| Formula | Symmetry | Case | Method | EA [eV] |
|---|---|---|---|---|
| LaFI2 | P63/mmc | sheet, 1 layer | r2SCAN+D3(BJ) | 3.67 |